First-principles data

Task: estimate the r2SCAN+rVV10 result for an inhibitor layer of phenylphosphonic acid (bound by PhPO3H2 → PC6H6O3* + ½ H2) on bare W(110) surface (1.48 nm² periodic slab, molecular surface concentration 0.7 nm⁻²).
Answer: mean surface-adsorbate O-W bond length 2.07 Å, mean surface-adsorbate P-W bond length 3.07 Å, mean surface-adsorbate C-W bond length 2.44 Å, mean q_B of the largest adsorbed fragment of each molecule -1.95 e and shift in the slab cell's dipole moment on inhibitor coverage, relative to the uninhibited surface (positive end towards vacuum counted as positive) 0.66 e Å